According to DFT (r2SCAN), MgCd4Zn2Te7 (Imm2) (-2% uniaxial strain along [100]) has a calculated smallest direct gap of 1.380 eV.